DFT results

* the reaction RuO4* → RuO3* + O* on Ru(10-11): RPBE//rev-vdW-DF2 (remark: this method puts whole depositions too far uphill) reaction energy with each species adsorbed separately -0.39 eV
* reaction Ta(HN(CH3)2)(N(CH3)2)4N* → Ta(N(CH3)2)4N* + HN(CH3)2* on N-terminated ε-TaN(10-11): r²SCAN+rVV10//rev-vdW-DF2 (remark: this method puts whole depositions too far uphill) reaction energy with each species adsorbed separately -2.94 eV
* OH-terminated amorphous HfO₂ (6.7 OH nm⁻²), reaction O-H* + TiCl4 → O-TiCl3* + HCl, 1.19 nm² cell: HSE06-D3(BJ)//r²SCAN+rVV10 (remark: not checked against measurements; one patch of a glass that a learned potential made) energy change of reaction from isolated reactants to adsorbed products -1.94 eV, ΔE, separated reactants → separated products -1.65 eV, E_des of the gaseous product 0.29 eV
* surface reaction hfac(ads) → CF₃C(O)CC(CF₃)O(ads) + H(ads) on Ir(211), hfac: hexafluoroacetylacetonate: RPBE//rev-vdW-DF2 (remark: not checked against measurements) reaction energy with each species adsorbed separately -0.39 eV